First-principles data

Calculations on the reaction Hf(NMe2)4 → Hf(NMe2)3* + NMe2* (Hf(NMe2)4 = tetrakis(dimethylamido)hafnium) at a full inhibitor layer of (dimethylamino)dimethyl(octyl)silane (bound by SiMe2(nOct)(NMe2) → SiC11H26N* + CH3*; 1.3 per nm²) on bare W(110) surface (1.48 nm² supercell) with r2SCAN+rVV10 (remark: not checked against measurements; an unconfirmed saddle; the inhibitors move aside, over an unknown barrier) yield an ETS − E(separated reactants) of 1.21 eV, a ΔE‡ (from the adsorbed state) of 1.97 eV and a ΔETS, inhibited minus uninhibited surface, each at its best site of 4.80 eV.

With optB88-vdW//r2SCAN+rVV10, we obtain for the reaction Ir(acac)3 → C15H20IrO6* + H* (by C-H scission; Ir(acac)3 = tris(acetylacetonato)iridium) on bare Ru(0001) surface (1.57 nm² supercell) (remark: r2SCAN+rVV10 missed its lab check on barriers) an ETS − E(separated reactants) of -2.30 eV.

With optB88-vdW//r2SCAN+rVV10, we obtain for the reaction [C4H9S]* + LaCp3 → C5H5* + [C4H9S]La(C5H5)2* (LaCp3 = tris(cyclopentadienyl)lanthanum) at a full inhibitor layer of butanethiol (bound by BuSH + OH* → C4H9S* + H2O; 3.3 per nm²) on amorphous HfO2 surface with an OH density of 6.7 nm⁻² (1.19 nm² supercell) (remark: not checked against measurements; an unconfirmed saddle; one patch of a glass that a learned potential made) an ETS − E(separated reactants) of -0.17 eV and a ΔE‡ (from the adsorbed state) of 1.19 eV.